Simulation summary

Formula, Case, Functional, Remark, Result
the gas-phase reaction Mo(CO)5(NMe3) → Mo(CO)4(NMe3) + CO, -, ωB97M(2)//PBE0-D3(BJ), this method missed its lab check, bond-breaking enthalpy at 298 K 149.2 kJ/mol
the gas-phase reaction SnMe2Cl2 → SnMeCl2 + Me, -, ωB97M-V//PBE0-D3(BJ), -, "bond-breaking enthalpy at 298 K 286.9 kJ/mol; free energy change ΔG for the reaction at 298 K, 1 bar 239 kJ/mol; free energy change ΔG for the reaction at 500 K, 1 bar 205 kJ/mol; free energy change ΔG for the reaction at 700 K, 1 bar 171 kJ/mol"
gas-phase reaction FeCp2 → FeCp + Cp, -, PBE0-D3(BJ), not checked against measurements; a ground state's spin is unsure, bond-breaking enthalpy at 298 K 380.7 kJ/mol; molar reaction entropy Δ_rS_m at 298 K and 1 bar 257 J/(mol K)
the gas-phase reaction TiEt(OMe)3 → Ti(OMe)3 + Et, -, ωB97M-V//PBE0-D3(BJ), -, "bond-breaking enthalpy at 298 K 211.8 kJ/mol; free energy change ΔG for the reaction at 298 K, 1 bar 148 kJ/mol; free energy change ΔG for the reaction at 500 K, 1 bar 104 kJ/mol; free energy change ΔG for the reaction at 700 K, 1 bar 59 kJ/mol"
the gas-phase reaction SiMe3(SMe) → SiMe3 + SMe, -, r²SCAN-D4//PBE0-D3(BJ), not checked against measurements, bond-breaking enthalpy at 298 K 354.3 kJ/mol
gas-phase reaction SiF4(OH2) → SiF4 + H2O, -, ωB97M(2)//PBE0-D3(BJ), not checked against measurements; a ligand is only loosely held, bond-breaking enthalpy at 298 K 11.1 kJ/mol
gas-phase reaction Ni(PF3)4 → Ni(PF3)3 + PF3, -, PBE0-D3(BJ), this method missed its lab check, bond-breaking enthalpy at 298 K 151.9 kJ/mol; molar reaction entropy Δ_rS_m at 298 K and 1 bar 221 J/(mol K)
the gas-phase reaction Cr(dmp)3 → Cr(dmp)2 + dmp, dmp: 3-dimethylaminopropyl, ωB97M(2)//PBE0-D3(BJ), not checked against measurements, bond-breaking enthalpy at 298 K 172.2 kJ/mol
the gas-phase reaction Ru(CO)4(thf) → Ru(CO)3(thf) + CO, thf: tetrahydrofuran, r²SCAN-D4//PBE0-D3(BJ), this method missed its lab check, bond-breaking enthalpy at 298 K 123.6 kJ/mol
gas-phase reaction GeMe3(hmds) → GeMe3 + hmds, hmds: bis(trimethylsilyl)amido, CCSD(T)//PBE0-D3(BJ), not checked against measurements, bond-breaking enthalpy at 298 K 391.5 kJ/mol
gas-phase reaction HfF4(PMe3) → HfF4 + PMe3, -, ωB97M(2)//PBE0-D3(BJ), not checked against measurements, bond-breaking enthalpy at 298 K 88.1 kJ/mol
gas-phase reaction AlCl(OiPr)2 → AlCl(OiPr) + OiPr, -, ωB97M-V//PBE0-D3(BJ), not checked against measurements, "bond-breaking enthalpy at 298 K 485.8 kJ/mol; free energy change ΔG for the reaction at 298 K, 1 bar 428 kJ/mol; free energy change ΔG for the reaction at 500 K, 1 bar 386 kJ/mol; free energy change ΔG for the reaction at 700 K, 1 bar 344 kJ/mol"
gas-phase reaction IrCl(CO)2 → IrCl(CO) + CO, -, r²SCAN-D4//PBE0-D3(BJ), not checked against measurements; spin-orbit coupling is treated only roughly, bond-breaking enthalpy at 298 K 287.4 kJ/mol
gas-phase reaction CoCp(CO)(NMe3) → CoCp(CO) + NMe3, -, r²SCAN-D4//PBE0-D3(BJ), this method missed its lab check; a ground state's spin is unsure, bond-breaking enthalpy at 298 K 59.4 kJ/mol
the gas-phase reaction ScCl3(NCMe) → ScCl3 + MeCN, NCMe: acetonitrile, ωB97M(2)//PBE0-D3(BJ), not checked against measurements, bond-breaking enthalpy at 298 K 135.4 kJ/mol
the gas-phase reaction Ir(thd)(CO)2 → Ir(thd)(CO) + CO, "thd: 2,2,6,6-tetramethyl-3,5-heptanedionato", r²SCAN-D4//PBE0-D3(BJ), not checked against measurements, bond-breaking enthalpy at 298 K 311.2 kJ/mol